| formula | space group | case | method | directionally averaged hole effective mass (harmonic mean) [m_e] |
|---|---|---|---|---|
| GeSeS | Pc | 1 + 1 superlattice | r²SCAN-L | 0.632 |
| CsRbAg2Cd2Se4 | P-4m2 | 1 + 1 superlattice | HSE06 | 1.102 |